Computed values

Calculations on BeHgTe2 in I-42d with r2SCAN meta-GGA yield a mean atomic volume of 28.2 Å^3/atom.

Calculations on FeBi3O6 in Cmc21 with HSE06, on the structure from r2SCAN yield a high-frequency dielectric constant ε∞ of 5.65.

With r2SCAN meta-GGA, we obtain for Ag2HgGeSe4 in I-4 a r2SCAN-calculated ε_inf of 10.84.

Calculations on CoSc7Br12 in R-3 with r2SCAN meta-GGA yield a shear modulus of elasticity of 18 GPa and a Young's modulus E of 43 GPa.

Calculations on Co6Sr7O19 in P2/c with HSE06 hybrid DFT yield a calculated bandgap of 2.19 eV.

With r2SCAN meta-GGA, we obtain for perovskite VCdO3 a formation energy from the elements of -2.08 eV atom⁻¹.

Calculations on SnAu2F8 in P-1 with HSE06 hybrid DFT yield a calculated bandgap of 3.14 eV.

With r2SCAN meta-GGA, we obtain for the (110) face of Mn9Zn3O16 in P-4m2 a surface energy γ of 1.19 J m-2.

Calculations on PbRbCl3 in Pnma with r2SCAN+rVV10 yield an EST (hole) of 0.606 eV and a STH level depth of 1.61 eV.

Calculations on the (21-31) face of Chevrel-phase Mo3Se4 with r2SCAN meta-GGA yield an electron work function of 5.32 eV.

Calculations on ReRh7Se36Cl24 in P1 with r2SCAN+rVV10 yield a mean atomic volume of 26.0 Å^3/atom.

With G0W0@r2SCAN, we obtain for KAlSb4 in Pnma (start: r²SCAN) a minimum over k of Ec(k) − Ev(k) in r2SCAN-based G0W0 of 0.88 eV and a smallest vertical gap minus band gap by single-shot GW on r2SCAN orbitals of 0.00 eV.

With r2SCAN meta-GGA, we obtain for Bi3Nd5 in P63/mcm (remark: 4f moments left out) a magnetic moment per atom of 0.00 μ_B/atom.

Calculations on interstitial B in InSnSb in P3m1 with r2SCAN+rVV10 yield a binding energy of a single interstitial B atom of -1.76 eV, a partial atomic volume of a single added B atom of 9.9 Å³ and a ΔM_tot of the cell on adding one B atom of 0.00 Bohr magnetons.

With r2SCAN meta-GGA, we obtain for TiBaN2 in Cmce a magnetic moment per atom of 0.00 μ_B/atom.

With r2SCAN meta-GGA, we obtain for AlAu2Ag5 in Pbam a mean atomic volume of 17.0 Å^3/atom.

With r2SCAN meta-GGA, we obtain for the (110) face of FeV23Sc4Ge24 in C2 a surface energy γ of 1.82 J m-2.

Calculations on SrSn2P2 in R-3m with r2SCAN meta-GGA yield a ρ of 4.90 g/cc, a decomposition energy ΔEd (compound minus competing phases) of -11 meV atom⁻¹ and a cohesive energy per atom of 3.61 eV atom⁻¹.

With r2SCAN meta-GGA, we obtain for the (001) face of Co2Si in Pnma (slab: large) a DFT-r2SCAN adsorption energy of atomic oxygen of -0.63 eV.

Calculations on Na16Pt7GeH16F64 in C2/m with r2SCAN meta-GGA yield a ρ of 4.28 g/cc, a decomposition energy ΔEd (compound minus competing phases) of -1 meV atom⁻¹ and a cohesive energy per atom of 3.65 eV atom⁻¹.

Calculations on the (10-1) face of YLiI4 in P2/m with r2SCAN+D4 yield a surface energy γ of 0.18 J m-2.

Calculations on ordered GaSb0.75As0.25 in I-42m with r2SCAN+rVV10 yield a formation energy from the elements of -0.25 eV atom⁻¹.

With r2SCAN+U, we obtain for Ca3V2O7 in Cmc21 a mean atomic volume of 11.6 Å^3/atom.

Calculations on a K interstitial defect in ordered Sc0.125Ga0.875N in Cm with r2SCAN, against HSE06's band edges yield an EC − ED of 0.36 eV and a deepest defect level measured from the nearest band edge of 0.36 eV.

Calculations on tetragonal MoZnSr2O6 with HSE06 hybrid DFT yield a magnetic moment per atom of 0.00 μ_B/atom.

Calculations on Ga3Ru4Ta in I4/mmm with r2SCAN meta-GGA yield a shear modulus of elasticity of 119 GPa and a Young's modulus E of 306 GPa.

Calculations on ordered InSb0.25As0.75 in P-43m with HSE06 hybrid DFT yield a calculated minimum direct energy gap of 0.21 eV and a calculated electronic band gap Eg with SOC included of 0.00 eV.

Calculations on ScCuSrTe3 in Cmcm with HSE06 hybrid DFT yield a calculated minimum direct energy gap of 1.22 eV and a calculated electronic band gap Eg with SOC included of 0.66 eV.

With r2SCAN, against HSE06's band edges, we obtain for a Fe interstitial defect in ordered MgGeAs1.5P0.5 in C2 an EC − ED of 0.71 eV and a deepest defect level measured from the nearest band edge of 0.71 eV.

With RPBE, we obtain for the (01-11) face of In3Pt2 in P-3m1 a ΔE_H (RPBE) of 0.13 eV, a CH3 adsorption energy using the revised PBE functional of Hammer, Hansen and Nørskov of 0.93 eV and a difference in adsorption energy (H minus CH3) calculated with the RPBE functional of -0.80 eV.

With r2SCAN meta-GGA, we obtain for LuLi3Br6 in C2 a ρ of 4.30 g/cc, a decomposition energy ΔEd (compound minus competing phases) of 6 meV atom⁻¹ and a cohesive energy per atom of 3.58 eV atom⁻¹.

Calculations on In2MgGeN4 in I-42m with r2SCAN meta-GGA yield a ρ of 5.84 g/cc, a decomposition energy ΔEd (compound minus competing phases) of 40 meV atom⁻¹ and a cohesive energy per atom of 4.07 eV atom⁻¹.